Crystal & Theory & Remark & Result & observed \\
\hline
K$_{x}$Ag$_{1-x}$SbO$_{3}$ (x = 0.5)–NaTaO$_{3}$ heterointerface, (001) orientation, at the in-plane lattice constant of SrTiO$_{3}$ & a dielectric-dependent hybrid+SOC & this method failed a lab check: barrier for electrons & E$_{c}$(NaTaO$_{3}$) - E$_{c}$(K$_{0.5}$Ag$_{0.5}$SbO$_{3}$) 2.440 eV & - \\
La$_{0.5}$Y$_{0.5}$Al$_{0.5}$Sc$_{0.5}$O$_{3}$–KTa$_{x}$Nb$_{1-x}$O$_{3}$ (x = 0.5) heterointerface, (001) orientation, at the in-plane lattice constant of SrTiO$_{3}$ & a dielectric-dependent hybrid+SOC & this method failed a lab check: barrier for electrons & E$_{c}$(KTa$_{0.5}$Nb$_{0.5}$O$_{3}$) - E$_{c}$(La$_{0.5}$Y$_{0.5}$Al$_{0.5}$Sc$_{0.5}$O$_{3}$) -3.303 eV & - \\
Ge–Si$_{1-x}$Ge$_{x}$ (x = 0.03125) heterointerface, (110) orientation, at the in-plane lattice constant of Si$_{0.25}$Ge$_{0.75}$ & HSE06+SOC & - & E$_{c}$(Si$_{0.96875}$Ge$_{0.03125}$) - E$_{c}$(Ge) -0.412 eV; E$_{v}$(Ge) - E$_{v}$(Si$_{0.96875}$Ge$_{0.03125}$) 0.664 eV; calculated band gap of Ge 0.646 eV; calculated band gap of Si$_{0.96875}$Ge$_{0.03125}$ 0.897 eV & - \\
In0.375Al0.4375Ga0.1875As0.4375Sb0.5625/In0.5625Ga0.4375As0.625Sb0.375 on GaSb(001) & HSE06+SOC & - & E$_{c}$(In$_{0.5625}$Ga$_{0.4375}$As$_{0.625}$Sb$_{0.375}$) - E$_{c}$(In$_{0.375}$Al$_{0.4375}$Ga$_{0.1875}$As$_{0.4375}$Sb$_{0.5625}$) -0.594 eV; E$_{v}$(In$_{0.375}$Al$_{0.4375}$Ga$_{0.1875}$As$_{0.4375}$Sb$_{0.5625}$) - E$_{v}$(In$_{0.5625}$Ga$_{0.4375}$As$_{0.625}$Sb$_{0.375}$) -0.117 eV; calculated band gap of In$_{0.375}$Al$_{0.4375}$Ga$_{0.1875}$As$_{0.4375}$Sb$_{0.5625}$ 0.903 eV; calculated band gap of In$_{0.5625}$Ga$_{0.4375}$As$_{0.625}$Sb$_{0.375}$ 0.192 eV & - \\
AlP–Al$_{x}$Ga$_{1-x}$P (x = 0.6875) heterointerface, (001) orientation, at the in-plane lattice constant of AlP & HSE06+SOC & - & E$_{c}$(Al$_{0.6875}$Ga$_{0.3125}$P) - E$_{c}$(AlP) 0.163 eV; E$_{v}$(AlP) - E$_{v}$(Al$_{0.6875}$Ga$_{0.3125}$P) -0.191 eV; calculated band gap of AlP 2.250 eV; calculated band gap of Al$_{0.6875}$Ga$_{0.3125}$P 2.222 eV & - \\
Al$_{0.625}$Ga$_{0.375}$As$_{0.9375}$P$_{0.0625}$–In$_{0.125}$Al$_{0.875}$As$_{0.375}$P$_{0.625}$ heterointerface, (110) orientation, at the in-plane lattice constant of GaAs & HSE06+SOC & - & E$_{c}$(In$_{0.125}$Al$_{0.875}$As$_{0.375}$P$_{0.625}$) - E$_{c}$(Al$_{0.625}$Ga$_{0.375}$As$_{0.9375}$P$_{0.0625}$) -0.283 eV; E$_{v}$(Al$_{0.625}$Ga$_{0.375}$As$_{0.9375}$P$_{0.0625}$) - E$_{v}$(In$_{0.125}$Al$_{0.875}$As$_{0.375}$P$_{0.625}$) 0.326 eV; calculated band gap of Al$_{0.625}$Ga$_{0.375}$As$_{0.9375}$P$_{0.0625}$ 1.969 eV; calculated band gap of In$_{0.125}$Al$_{0.875}$As$_{0.375}$P$_{0.625}$ 2.012 eV & - \\
PbSn$_{x}$Ti$_{1-x}$O$_{3}$ (x = 0.75)–SrHfO$_{3}$ heterointerface, (001) orientation, at the in-plane lattice constant of Ba$_{0.5}$Pb$_{0.5}$SnO$_{3}$ & a dielectric-dependent hybrid+SOC & this method failed a lab check: barrier for electrons & E$_{c}$(SrHfO$_{3}$) - E$_{c}$(PbSn$_{0.75}$Ti$_{0.25}$O$_{3}$) 1.993 eV & - \\
In$_{0.125}$Al$_{0.4375}$Ga$_{0.4375}$As–GaAs heterointerface, (001) orientation, at the in-plane lattice constant of GaAs & HSE06+SOC & - & E$_{c}$(GaAs) - E$_{c}$(In$_{0.125}$Al$_{0.4375}$Ga$_{0.4375}$As) -0.253 eV; E$_{v}$(In$_{0.125}$Al$_{0.4375}$Ga$_{0.4375}$As) - E$_{v}$(GaAs) -0.189 eV; calculated band gap of In$_{0.125}$Al$_{0.4375}$Ga$_{0.4375}$As 1.746 eV; calculated band gap of GaAs 1.304 eV & - \\
Hg$_{x}$Cd$_{1-x}$Se (x = 0.25)–MgSe heterointerface, (001) orientation, at the in-plane lattice constant of ZnTe & HSE06+SOC & - & E$_{c}$(MgSe) - E$_{c}$(Hg$_{0.25}$Cd$_{0.75}$Se) 1.599 eV; E$_{v}$(Hg$_{0.25}$Cd$_{0.75}$Se) - E$_{v}$(MgSe) 0.877 eV; calculated band gap of Hg$_{0.25}$Cd$_{0.75}$Se 0.912 eV; calculated band gap of MgSe 3.387 eV & - \\
Hg$_{0.25}$Zn$_{0.3125}$Cd$_{0.4375}$Te–MgSe$_{1-x}$Te$_{x}$ (x = 0.9375) heterointerface, (001) orientation, at the in-plane lattice constant of MgSe$_{0.0625}$Te$_{0.9375}$ & HSE06+SOC & - & E$_{c}$(MgSe$_{0.0625}$Te$_{0.9375}$) - E$_{c}$(Hg$_{0.25}$Zn$_{0.3125}$Cd$_{0.4375}$Te) 1.108 eV; E$_{v}$(Hg$_{0.25}$Zn$_{0.3125}$Cd$_{0.4375}$Te) - E$_{v}$(MgSe$_{0.0625}$Te$_{0.9375}$) 0.870 eV; calculated band gap of Hg$_{0.25}$Zn$_{0.3125}$Cd$_{0.4375}$Te 0.939 eV; calculated band gap of MgSe$_{0.0625}$Te$_{0.9375}$ 2.918 eV & - \\
InP–InAs heterointerface, (110) orientation, at the in-plane lattice constant of InP & HSE06+SOC & - & E$_{c}$(InAs) - E$_{c}$(InP) -0.397 eV; E$_{v}$(InP) - E$_{v}$(InAs) -0.613 eV; calculated band gap of InP 1.384 eV; calculated band gap of InAs 0.375 eV & the interface of InP with InAs: conduction band offset 0.5 eV (InP's edge is the higher) \\
Sr$_{0.5}$Pb$_{0.5}$Hf$_{0.5}$Ti$_{0.5}$O$_{3}$–SrTiO$_{3}$ heterointerface, (001) orientation, at the in-plane lattice constant of SrTiO$_{3}$ & a dielectric-dependent hybrid+SOC & this method failed a lab check: barrier for electrons & E$_{c}$(SrTiO$_{3}$) - E$_{c}$(Sr$_{0.5}$Pb$_{0.5}$Hf$_{0.5}$Ti$_{0.5}$O$_{3}$) -0.709 eV & - \\
LaGa0.5Y0.5O3/LaScO3 on LaGa0.5Y0.5O3(001) & a dielectric-dependent hybrid+SOC & this method failed a lab check: barrier for electrons & E$_{c}$(LaScO$_{3}$) - E$_{c}$(LaGa$_{0.5}$Y$_{0.5}$O$_{3}$) -0.564 eV & - \\
Zn0.25Cd0.1875Mg0.5625S/Zn0.9375Mg0.0625S0.5Se0.5 on GaAs(001) & HSE06+SOC & - & E$_{c}$(Zn$_{0.9375}$Mg$_{0.0625}$S$_{0.5}$Se$_{0.5}$) - E$_{c}$(Zn$_{0.25}$Cd$_{0.1875}$Mg$_{0.5625}$S) -0.057 eV; E$_{v}$(Zn$_{0.25}$Cd$_{0.1875}$Mg$_{0.5625}$S) - E$_{v}$(Zn$_{0.9375}$Mg$_{0.0625}$S$_{0.5}$Se$_{0.5}$) -0.844 eV; calculated band gap of Zn$_{0.25}$Cd$_{0.1875}$Mg$_{0.5625}$S 3.565 eV; calculated band gap of Zn$_{0.9375}$Mg$_{0.0625}$S$_{0.5}$Se$_{0.5}$ 2.664 eV & - \\
In0.875Al0.125P/In0.75Ga0.25P on InP(110) & HSE06+SOC & - & E$_{c}$(In$_{0.75}$Ga$_{0.25}$P) - E$_{c}$(In$_{0.875}$Al$_{0.125}$P) -0.170 eV; E$_{v}$(In$_{0.875}$Al$_{0.125}$P) - E$_{v}$(In$_{0.75}$Ga$_{0.25}$P) -0.105 eV; calculated band gap of In$_{0.875}$Al$_{0.125}$P 1.537 eV; calculated band gap of In$_{0.75}$Ga$_{0.25}$P 1.262 eV & - \\
Ge/Si0.15625Ge0.84375 on Si0.1875Ge0.8125(001) & HSE06+SOC & - & E$_{c}$(Si$_{0.15625}$Ge$_{0.84375}$) - E$_{c}$(Ge) 0.030 eV; E$_{v}$(Ge) - E$_{v}$(Si$_{0.15625}$Ge$_{0.84375}$) 0.161 eV; calculated band gap of Ge 0.710 eV; calculated band gap of Si$_{0.15625}$Ge$_{0.84375}$ 0.901 eV & - \\